Simulation summary

A neutral Al vacancy (V_Al) (site 2 of 4) in InGaAl4P6 [P3m1, #156] (supercell size: 36 atoms, reference: pure elements) was studied in MACE-MPA-0 (machine-learned potential), where its defect formation energy equals 3.75 eV.
Al on the Cd site (Al_Cd) in CdHg2SeTe2 [I-4m2, #119] (1 of 5 replaced) was studied in MACE-MPA-0+D3(BJ) (machine-learned potential), where its substitution energy equals 0.18 eV.
Within DFT (PBEsol), Co3Pt3Ni2 [Immm, #71] is found to have a lattice constant a of 3.628 Å, a lattice constant b of 3.705 Å, a lattice constant c of 14.69 Å, a density of 14.79 g/cm³, a mean distance to the nearest neighbour of 2.547 Å and a shortest distance between two atoms of 2.524 Å.
Within DFT-LDA, an isolated sheet of ZrP2O6F2 [P-3m1, #164] (1L nanosheet) is found to have an ionization energy of 8.23 eV.
Within DFT (r2SCAN), a Pt2Cu3Al2(11-20) slab [R3m, #160] (t_film = 6.9 Å) is found to have a work function of 4.65 eV.
Within DFT (PBEsol), a RuIr2Co2(10-10) slab [P-3m1, #164] (t_film = 6.9 Å) is found to have a net moment of 0.69 μB/atom.
Within DFT (PBEsol), Nb2Pt2Ag5Pd3 [Cm, #8] is found to have an energy of formation of -0.16 eV/atom.
Within hybrid DFT (HSE06), alpha-trizinc diphosphide is found to have a lattice constant a of 8.099 Å and a lattice constant c of 11.41 Å. In experiments on Zn3P2 (P42/nmc), a = 8.097, c = 11.45 Å (tetragonal).